DFT results

Compound  Case  Theory  Remark  0 K dissociation energy [eV]
gas-phase dissociation MgMeCl⁻ → MgCl + CH3⁻  -  ωB97M-V//ωB97X-D3(BJ)  not checked against measurements  3.16
Co-atom loss from Co(SiH$_3$)⁻ to give SiH$_3$⁻ in the gas phase  -  ωB97M-V//ωB97X-D3(BJ)  not checked against measurements; the double hybrid and the other functionals disagree; a ground state's spin is unsure  1.97
gas-phase dissociation SiPhCl2⁻ → SiCl2 + Ph⁻  -  ωB97M-V//ωB97X-D3(BJ)  not checked against measurements  3.67
the gas-phase dissociation C6F12O⁻ → i-C3F7 + CF3CF2CO⁻  parent molecule: perfluoro(2-methyl-3-pentanone)  ωB97M-V//ωB97X-D3(BJ)  not checked against measurements  3.17